Formula  Space group  Theory  Volume [Å³ per atom]
Ni4MnY  F-43m, #216  DFT-PBEsol  13
Al5NiCoTa  Pmm2, #25  AM05  14